First-principles data

## Sr<sub>2</sub>ZnGaN [P2<sub>1</sub>/m, monoclinic]
DFT-r2SCAN results
elastic constant (C46): -0.4 GPa

## ZrS<sub>2</sub>I<sub>2</sub> [P-1, triclinic]
r2SCAN+rVV10 results
elastic constant (C44): 8.4 GPa
elastic constant (C55): 3.2 GPa
elastic constant (C66): 17.6 GPa
elastic constant (C14): 0.3 GPa
elastic constant (C15): -0.4 GPa
elastic constant (C16): 0.4 GPa

## C<sub>14</sub>H<sub>16</sub>N<sub>2</sub>O<sub>8</sub>Zn [P-1, triclinic]
r2SCAN+rVV10 results
elastic constant (C44): 13.4 GPa
elastic constant (C55): 11.7 GPa
elastic constant (C66): 14.7 GPa
elastic constant (C14): -4.8 GPa
elastic constant (C15): 5.7 GPa
elastic constant (C16): -13.7 GPa

## VNiP<sub>2</sub> [Pnma, orthorhombic]
DFT-r2SCAN results
elastic constant (C11): 307 GPa
elastic constant (C12): 115 GPa
elastic constant (C13): 106 GPa
elastic constant (C22): 371 GPa
elastic constant (C23): 128 GPa
elastic constant (C33): 300 GPa

## C<sub>6</sub>H<sub>8</sub>CdN<sub>10</sub>O<sub>4</sub> [C2/c, monoclinic]
r2SCAN+rVV10 results
elastic constant (C44): 7.2 GPa
elastic constant (C55): 12.6 GPa
elastic constant (C66): 6.3 GPa
elastic constant (C15): 12.4 GPa
elastic constant (C25): -0.4 GPa
elastic constant (C35): -0.2 GPa

## ZnMnSnO<sub>4</sub> [Imma, orthorhombic]
r2SCAN+U results
elastic constant (C44): 85.8 GPa
elastic constant (C55): 67.9 GPa
elastic constant (C66): 45.5 GPa

## Ca<sub>2</sub>CuSn<sub>6</sub> [Amm2, orthorhombic]
DFT-r2SCAN results
elastic constant (C11): 84.3 GPa
elastic constant (C12): 31.8 GPa
elastic constant (C13): 22.5 GPa
elastic constant (C22): 98.9 GPa
elastic constant (C23): 28.2 GPa
elastic constant (C33): 85.9 GPa

## Pd<sub>5</sub>AlTe [P4/mmm, tetragonal]
DFT-r2SCAN results
elastic constant (C11): 182 GPa
elastic constant (C12): 106 GPa
elastic constant (C13): 131 GPa
elastic constant (C33): 183 GPa
elastic constant (C44): 65.5 GPa
elastic constant (C66): 51.1 GPa

## La<sub>6</sub>IrAg<sub>5</sub> [Cmmm, orthorhombic]
DFT-r2SCAN results
elastic constant (C11): 77.4 GPa
elastic constant (C12): 49.9 GPa
elastic constant (C13): 47.4 GPa
elastic constant (C22): 83.8 GPa
elastic constant (C23): 49.0 GPa
elastic constant (C33): 82.2 GPa

## Ni<sub>6</sub>O<sub>7</sub> [P-1, triclinic]
r2SCAN+U results
elastic constant (C44): 88.7 GPa
elastic constant (C55): 93.2 GPa
elastic constant (C66): 95.0 GPa
elastic constant (C14): 2.1 GPa
elastic constant (C15): -20.1 GPa
elastic constant (C16): 6.2 GPa

## TlBr [Cmcm]
r2SCAN+rVV10 results
elastic constant (C44): 8.1 GPa
elastic constant (C55): 22.1 GPa
elastic constant (C66): 3.8 GPa

## Ca<sub>2</sub>Al<sub>5</sub> [C2/m, monoclinic]
DFT-r2SCAN results
elastic constant (C44): 43.2 GPa
elastic constant (C55): 40.4 GPa
elastic constant (C66): 47.8 GPa
elastic constant (C15): -0.1 GPa
elastic constant (C25): 0.7 GPa
elastic constant (C35): -12.5 GPa